According to r²SCAN, Sc6MgB8N3 (space group P-3m1) has a net magnetization of 0.00 μ_B/atom.
According to r2SCAN+rVV10, RbBaTiNbO6 (space group P4mm) has a net magnetization of 0.00 μ_B/atom.
At the r²SCAN level, MgAl2SiF12 (space group R-3) shows a net magnetization of 0.00 μ_B/atom.
At the r²SCAN level, PtGaO2 (space group P63/mmc) shows a net magnetization of 0.00 μ_B/atom.
At the HSE06 level, lithium metatitanate (Li2TiO3) (space group R-3c) shows a net magnetization of 0.00 μ_B/atom.
At the r²SCAN level, ZrNbC2 (space group R-3m) shows a net magnetization of 0.00 μ_B/atom.
According to r²SCAN, Na7YSeS (space group P3m1) has a net magnetization of 0.00 μ_B/atom.
According to r2SCAN+U, Ti2Nb7O9 (space group P4/mmm) has a net magnetization of 0.00 μ_B/atom.